Calculated properties

Within r2SCAN+D4, the (110) surface of MgCd4O5 (I4/mmm) (4.6 Å film) is found to have a specific surface energy of 0.88 J/m². Within r2SCAN meta-GGA, TiCuGeSi (100) (P4/nmm, No. 129) (10.8 Å film) is found to have a specific surface energy of 1.96 J/m². The (010) surface of PdCo3SiGe3 (Cm) (8.9 Å film) was studied in r2SCAN meta-GGA (remark: doubtful: the cell's symmetry or starting geometry may have kept it from a lower structure), where its specific surface energy equals 1.52 J/m². Y2AsSb (11-20) (P63/mmc, No. 194) (8.3 Å film) was studied in PET-MAD-S 1.6 (machine-learned potential), where its specific surface energy equals 1.14 J/m². Zr2AuAg (100) (I4/mmm, No. 139) (10.6 Å film) was studied in HISS (remark: doubtful: it includes the strain energy of another functional's geometry), where its specific surface energy equals 1.52 J/m². Within SevenNet-l3i5 (machine-learned potential), FePdP (100) (P4/nmm, No. 129) (5.4 Å film) is found to have a specific surface energy of 1.54 J/m². Ru2RhAl3 (10-10) (P-3m1, No. 164) (18.2 Å film) was studied in r2SCAN meta-GGA, where its specific surface energy equals 2.83 J/m². Within HSE06 hybrid DFT, MgCdZnSe3 (11-20) (P3m1, No. 156) (6.2 Å film) is found to have a specific surface energy of 0.39 J/m². Pt5Cu (110) (P4/mmm, No. 123) (7.8 Å film) was studied in r2SCAN+SOC (remark: doubtful: it includes the strain energy of another functional's geometry), where its specific surface energy equals 2.03 J/m². Within r2SCAN meta-GGA, MoAl (001) (Fd-3m, No. 227) (7.7 Å film) is found to have a specific surface energy of 2.53 J/m². Within SevenNet-l3i5 (machine-learned potential), HfZrVN3 (010) (Imm2, No. 44) (8.9 Å film) is found to have a specific surface energy of 1.28 J/m². Sr3As2 (100) (Immm, No. 71) (6.8 Å film) was studied in HISS (remark: doubtful: it includes the strain energy of another functional's geometry), where its specific surface energy equals 0.83 J/m². The (100) surface of TaNb3C2 (Pmn21) (9.2 Å film) was studied in vdW-DF2 (remark: doubtful: it includes the strain energy of another functional's geometry), where its specific surface energy equals 2.68 J/m². The (11-20) surface of InGa4PAs4 (R3m) (8.1 Å film) was studied in r2SCAN meta-GGA, where its specific surface energy equals 0.64 J/m². Within BEEF-vdW, the (001) surface of TiVO4 (Pmma) (9.4 Å film) (remark: doubtful: it includes the strain energy of another functional's geometry) is found to have a specific surface energy of 1.25 J/m². The (001) surface of Ca8Mg2Rh (C2/m) (6.7 Å film) was studied in DFT (PBEsol), where its specific surface energy equals 0.54 J/m². Within HISS+SOC, Sn3AsTe2 (001) (C2/m, No. 12) (13.1 Å film) (remark: doubtful: it includes the strain energy of another functional's geometry) is found to have a specific surface energy of 0.15 J/m². Within r2SCAN meta-GGA, NiAlNO (101) (P4/nmm, No. 129) (6.3 Å film) is found to have a specific surface energy of 0.82 J/m². Within HSE06 hybrid DFT, the (10-10) surface of Sc2HfB6 (P6/mmm) (9.4 Å film) (remark: doubtful: it includes the strain energy of another functional's geometry) is found to have a specific surface energy of 3.31 J/m². The (100) surface of CaRh2Ge2 (P4/nmm) (8.4 Å film) was studied in SOGGA (remark: doubtful: it includes the strain energy of another functional's geometry), where its specific surface energy equals 1.38 J/m². The (100) surface of Mg3MnO4 (I4/mmm) (8.5 Å film) was studied in BEEF-vdW (remark: not the ground state; doubtful: it includes the strain energy of another functional's geometry), where its specific surface energy equals 0.77 J/m². La2IrPd (110) (P4/mmm, No. 123) (5.0 Å film) was studied in PET-OMAD-S (machine-learned potential), where its specific surface energy equals 0.72 J/m². PtAg2Cu4 (11-20) (R3m, No. 160) (6.8 Å film) was studied in EAM (force field), where its specific surface energy equals 1.60 J/m². Sn5Se5S (100) (C2/m, No. 12) (12.2 Å film) was studied in WC (remark: doubtful: it includes the strain energy of another functional's geometry), where its specific surface energy equals 0.63 J/m². Within HISS, the (101) surface of Hf8Sn (I4/mmm) (7.8 Å film) (remark: doubtful: it includes the strain energy of another functional's geometry) is found to have a specific surface energy of 2.22 J/m². hexagonal close-packed Ni (11-20) (4.9 Å film) was studied in DFT-LDA (remark: doubtful: it includes the strain energy of another functional's geometry), where its specific surface energy equals 2.91 J/m². In the lab, Ni (Fm-3m) shows a mean surface energy of 1.9 J/m² (at high temperature, weighted wire creep). Within HISS, MoRu2Ni2 (110) (I4mm, No. 107) (5.5 Å film) (remark: doubtful: it includes the strain energy of another functional's geometry) is found to have a specific surface energy of 2.72 J/m². Within DFT-LDA, ZnIn8 (110) (I4/mmm, No. 139) (14.0 Å film) (remark: doubtful: it includes the strain energy of another functional's geometry) is found to have a specific surface energy of 0.51 J/m². SrScCuSeTe2 (110) (Cmcm, No. 63) (11.9 Å film) was studied in PET-OMat-S (machine-learned potential), where its specific surface energy equals 0.39 J/m². Within r2SCAN meta-GGA, YbMgSn (10-10) (P-62m, No. 189) (6.5 Å film) is found to have a specific surface energy of 1.07 J/m². NbPtAu (001) (Cmcm, No. 63) (11.6 Å film) was studied in DFT (PBEsol), where its specific surface energy equals 2.18 J/m². The (11-20) surface of HfTi2MoN4 (P-3m1) (7.3 Å film) was studied in HISS (remark: doubtful: it includes the strain energy of another functional's geometry), where its specific surface energy equals 2.38 J/m².